Simulation summary

Calculations on a neutral Pd vacancy (site 2 of 5) in MgZr3Pd12 (P4/mmm) (32-atom cell, from the pure elements) with r2SCAN-L (remark: doubtful: it includes the strain energy of another functional's geometry) yield a ΔE$_f$ of 2.0 eV. Calculations on the (11-20) surface of CdZn4Se2Te3 (R3m) (8.4 Å film) with LDA yield an electron affinity of 3.9 eV. Calculations on La replacing Ca in PtCa$_2$SrBa (P2/m, monoclinic) (1 in every 12 substituted) with r2SCAN+D3(BJ)-ATM yield an electronic DOS in a window of about ±0.4 eV centered on the Fermi energy of 0.786 states/eV per atom. Calculations on the (010) surface of BaO3 (Aea2) (14.3 Å film) with HSEsol+SOC yield a computed minimum direct band gap of 4.208 eV. Calculations on In$_3$BiSe$_6$ (010) (P2$_1$/m, monoclinic) (6.2 Å thick film) with MACE-MPA-0+D3(BJ) (machine-learned potential) yield a surface energy per unit area of 0.6 J/m². Calculations on Sc$_8$As$_3$Te$_4$S (R$\bar{3}$m, rhombohedral) with HSE06 yield an electronic DOS in a window of about ±0.4 eV centered on the Fermi energy of 0.369 states/eV per atom. Calculations on HgCuO$_2$ (010) (C2/m, monoclinic) (4.5 Å thick film) with MACE-MPA-0 (machine-learned potential) yield a surface energy per unit area of 1.1 J/m². Calculations on a neutral Se vacancy (site 3 of 3) in PbCd5S3Se3 (Cm) (36-atom cell) with r2SCAN yield a computed largest gap near E$_F$ of 1.352 eV and a computed E$_{LUMO}$ − E$_{HOMO}$ of 1.352 eV.